DFT results

With RPBE//PBE0-D3(BJ), we obtain for the gas-phase reaction Cu(hfac)2 → Cu(CF3C(O)CHCO)(hfac) + CF3 (hfac: hexafluoroacetylacetonate) (remark: not checked against measurements) an enthalpy of reaction at 298 K of 223.4 kJ mol⁻¹.
With ωB97M-V//ωB97X-D3(BJ), we obtain for the formation of ZrCl3 and SiH3Cl from ZrCl4 and SiH3 via gas-phase abstraction (remark: this method missed its lab check on transition metals' reaction enthalpies) a ΔH_rxn at 298 K of 9.1 kJ mol⁻¹, a molar Gibbs energy change on reaction at 100 °C and a pressure of 1 bar of 4.4 kJ mol⁻¹, a molar Gibbs energy change on reaction at 200 °C and a pressure of 1 bar of 3.3 kJ mol⁻¹, a molar Gibbs energy change on reaction at 300 °C and a pressure of 1 bar of 2.4 kJ mol⁻¹ and a molar Gibbs energy change on reaction at 400 °C and a pressure of 1 bar of 1.5 kJ mol⁻¹.
Calculations on the oxidative addition of SiH2Cl2 to Ir(acac)(CO)2 to form Ir(SiH2Cl)(acac)Cl(CO)2 in the gas phase (acac: acetylacetonate) with ωB97M-V//ωB97X-D3(BJ) (remark: this method missed its lab check on transition metals' reaction enthalpies) yield a ΔH_rxn at 298 K of -6.4 kJ mol⁻¹, a molar Gibbs energy change on reaction at 100 °C and a pressure of 1 bar of 56.9 kJ mol⁻¹, a molar Gibbs energy change on reaction at 200 °C and a pressure of 1 bar of 74.7 kJ mol⁻¹, a molar Gibbs energy change on reaction at 300 °C and a pressure of 1 bar of 92.4 kJ mol⁻¹ and a molar Gibbs energy change on reaction at 400 °C and a pressure of 1 bar of 109.9 kJ mol⁻¹.
Calculations on the gas-phase reaction Pt(MeCp)Me3 + H2O → Pt(MeCp)Me2(OH) + CH4 with ωB97M(2)//PBE0-D3(BJ) (remark: not checked against measurements) yield an enthalpy of reaction at 298 K of 29.4 kJ mol⁻¹.
Calculations on the gas-phase reaction Te(NEtMe)2 → TeH(NEtMe) + MeN=CHMe with ωB97M-V//PBE0-D3(BJ) (remark: not checked against measurements) yield an enthalpy of reaction at 298 K of 48.0 kJ mol⁻¹, a reaction free energy at 298 K and 1 bar of -9 kJ mol⁻¹, a reaction free energy at 500 K and 1 bar of -50 kJ mol⁻¹ and a reaction free energy at 700 K and 1 bar of -91 kJ mol⁻¹.
Calculations on the gas-phase reaction SiMe3(OiPr) → SiMe3(OH) + propene with PBE0-D3(BJ) (remark: not checked against measurements) yield an enthalpy of reaction at 298 K of 70.1 kJ mol⁻¹ and a ΔS_rxn at 298 K and 1 bar of 182 J/(mol K).
Calculations on the gas-phase reaction Ru(PhEt)(chd) → Ru(PhEt) + chd (PhEt: ethylbenzene, chd: 1,3-cyclohexadiene) with r2SCAN+rVV10//PBE0-D3(BJ) (remark: not checked against measurements) yield an enthalpy of reaction at 298 K of 369.9 kJ mol⁻¹.
Calculations on the bimolecular gas-phase O-transfer step from PtCl2(CO) + N2O to PtOCl2(CO) + N2 with ωB97M-V//ωB97X-D3(BJ) (remark: this method missed its lab check on transition metals' reaction enthalpies; strong spin-orbit coupling is left out) yield a ΔH_rxn at 298 K of -32.5 kJ mol⁻¹, a molar Gibbs energy change on reaction at 100 °C and a pressure of 1 bar of -36.4 kJ mol⁻¹, a molar Gibbs energy change on reaction at 200 °C and a pressure of 1 bar of -37.8 kJ mol⁻¹, a molar Gibbs energy change on reaction at 300 °C and a pressure of 1 bar of -39.3 kJ mol⁻¹ and a molar Gibbs energy change on reaction at 400 °C and a pressure of 1 bar of -41.0 kJ mol⁻¹.
With r2SCAN-D4//ωB97X-D3(BJ), we obtain for the gas-phase ligand exchange Nb(N(CH3)2)5 + AlH3 → NbH(N(CH3)2)4 + AlH2(N(CH3)2) (remark: not checked against measurements) a ΔH_rxn at 298 K of -35.4 kJ mol⁻¹.
With ωB97M(2)//PBE0-D3(BJ), we obtain for the gas-phase reaction MoO2I2 + NH3 → MoO2I(NH2) + HI (remark: not checked against measurements) an enthalpy of reaction at 298 K of 58.2 kJ mol⁻¹.
Calculations on the gas-phase ligand exchange Ti(N(CH3)2)4 + Si2H6 → TiH(N(CH3)2)3 + CH3N(CH3)SiH2SiH3 with r2SCAN-D4//ωB97X-D3(BJ) (remark: not checked against measurements) yield a ΔH_rxn at 298 K of 63.1 kJ mol⁻¹.
Calculations on the gas-phase oxidative addition Co(CO)3 + N2H4 → Co(NH2)2(CO)3 with CCSD(T)//ωB97X-D3(BJ) (remark: the same calculation in ωB97M-V missed its lab check on transition metals' reaction enthalpies; a large T1 diagnostic) yield a ΔH_rxn at 298 K of -104.3 kJ mol⁻¹.